C4H9NO4Se (Pc, No. 7) was studied in r2SCAN+D3(BJ), where its hole eff. mass (directional harmonic avg.) equals 2.260 m_0. Within DFT (PBEsol), IrCu4Ag4 (I4/mmm, No. 139) is found to have a cell volume per atom of 14 Å3/atom. Within DFT (PBEsol), Pb3CdSe4 (P4/mmm, No. 123) (-4.5% axial strain along [110] at fixed cross-section) is found to have an electronic DOS in a window of about ±0.2 eV centered on the Fermi energy of 0.060 states/eV per atom, a strain energy of 27.53 meV/atom and a uniaxial stress (+ tensile, − compressive) of -7.805 GPa. Within DFT (r2SCAN), NbRuCu (I4mm, No. 107) is found to have an electronic DOS in a window of about ±0.2 eV centered on the Fermi energy of 0.629 states/eV per atom, an average vF of 2.089 10⁵ m/s, a Voigt–Reuss–Hill shear modulus of 67.46 GPa, an isotropic Young's modulus in the Voigt–Reuss–Hill (VRH) scheme of 183.3 GPa, an elastic stiffness coefficient c11 of 264.4 GPa and an elastic stiffness coefficient c12 of 225.6 GPa. Ba3Sn5 (Cmcm, No. 63) (+3% (001) biaxial strain, out-of-plane dimension fixed) was studied in DFT (r2SCAN), where its strain energy equals 12.74 meV/atom and its avg. in-plane stress (+ = tension) equals 1.916 GPa. C (C2/m) was studied in SCC-DFTB (tight binding), where its effective mass of electrons equals 0.85 m_0. In the lab, C (diamond, Fd-3m) shows an electron mass of 0.386 m_e (single crystal, conductivity, time-resolved cyclotron resonance). Nb2MnSe4 (C2/m, No. 12) (AFM, alternating (001) planes) was studied in DFT (PBEsol), where its magnetization M equals 0.0 μB per atom. C5H5NS3 (P-1, No. 2) was studied in rVV10, where its cell volume per atom equals 13 Å3/atom.